{"formula": "ferroelectric orthorhombic HfO2", "case": "Ta_Hf–Sc_Hf complex, charge +1, spin 1/2, about C1 symmetry, nucleus: O with 2 Hf at 2.02 to 2.12 Å and 1 Sc at 2.14 Å, 2.67 Å from the atom with the most spin", "xc": "HSE06", "remark": "the electron may be partly the host's own", "¹⁷O principal hyperfine coupling constant (smallest in magnitude) [MHz]": 0.93, "intermediate-magnitude principal value of the ¹⁷O hyperfine tensor [MHz]": 1.15, "largest-magnitude principal value of the ¹⁷O hyperfine tensor [MHz]": -21.4, "core-polarization contribution to the ¹⁷O isotropic hyperfine coupling constant [MHz]": 6.14}